Simulation summary

Task: estimate the MACE-MPA-0+D3(BJ) (machine-learned potential) result for columbite-type stannic oxide (+3.6% [010]/[100] shear strain).
Answer: energy relative to the unstrained cell 5.427 meV/atom and shear stress 4.002 GPa

Task: estimate the r²SCAN result for 27R-carborundum ([1-100] axis strained uniaxially by -3%).
Answer: energy relative to the unstrained cell 14.90 meV/atom and uniaxial stress, positive in tension -15.46 GPa

Q: What does vdW-DF3-opt1 give for SiAsS (#2) ([100] axis strained uniaxially by +2.4%)?
A: The energy relative to the unstrained cell is 0.958 meV/atom and the uniaxial stress, positive in tension is 0.561 GPa.

Q: What does PET-OMat-S (machine-learned potential) give for Hf2N2Se (#194) ((0001)-plane biaxial strain: +1.5%, cell clamped out of plane)?
A: The energy relative to the unstrained cell is 8.517 meV/atom and the mean in-plane stress, positive in tension is 5.843 GPa.

Task: estimate the r²SCAN result for ordered Mg0.8Zn0.2Se (#160) ([1-100] axis strained uniaxially by +3%).
Answer: energy relative to the unstrained cell 3.916 meV/atom and uniaxial stress, positive in tension 1.672 GPa

Task: estimate the optB88-vdW result for InGa2AlSb4 (#111) (ε_biax = +2% in the (001) plane).
Answer: energy relative to the unstrained cell 4.979 meV/atom and mean in-plane stress, positive in tension 1.243 GPa

Task: estimate the GGA-PBEsol result for NaHClBr (#8) (ε_biax = +1.5% in the (100) plane).
Answer: energy relative to the unstrained cell 0.263 meV/atom and mean in-plane stress, positive in tension 0.137 GPa

Task: estimate the PET-OMat-S (machine-learned potential) result for MoRuIrO6 (P3m1) (-0.5% biaxial strain in the (0001) plane).
Answer: energy relative to the unstrained cell 0.651 meV/atom and mean in-plane stress, positive in tension -2.090 GPa

Task: estimate the HSE result for Y2NBi (#129) (ε_biax = +1% in the (110) plane).
Answer: energy relative to the unstrained cell 2.670 meV/atom and mean in-plane stress, positive in tension 1.791 GPa

Q: What does r²SCAN give for Al2B5N6P (#160) (ε_biax = +3% in the (0001) plane)?
A: The energy relative to the unstrained cell is 25.22 meV/atom and the mean in-plane stress, positive in tension is 16.11 GPa.

Task: estimate the PET-OMAD-S (machine-learned potential) result for LiCaRuGa3 (#160) (ε_biax = +0.75% in the (0001) plane).
Answer: energy relative to the unstrained cell 0.744 meV/atom and mean in-plane stress, positive in tension 0.925 GPa

Task: estimate the r²SCAN result for BaAgAuF6 (#5) (+2.25% [001]/[010] shear strain).
Answer: energy relative to the unstrained cell 0.031 meV/atom and shear stress 0.027 GPa

Task: estimate the non-SCC DFTB (tight binding) result for coesite (silicon dioxide) (#15) ((100)-plane biaxial strain: +2.4%, cell clamped out of plane).
Answer: energy relative to the unstrained cell 11.53 meV/atom and mean in-plane stress, positive in tension 7.172 GPa

Q: What does GGA-PBEsol give for CaZn2P2 (#164) ([11-20] axis strained uniaxially by +1.5%)?
A: The energy relative to the unstrained cell is 1.804 meV/atom and the uniaxial stress, positive in tension is 2.070 GPa.

Q: What does r²SCAN give for K5H4F (#166) (+3.6% [0001]/[11-20] shear strain)?
A: The energy relative to the unstrained cell is 1.216 meV/atom and the shear stress is 0.500 GPa.

Q: What does vdW-DF give for Ba2Te2SeS (#1) (ε_biax = +1.2% in the (001) plane)?
A: The energy relative to the unstrained cell is 1.597 meV/atom and the mean in-plane stress, positive in tension is 0.537 GPa.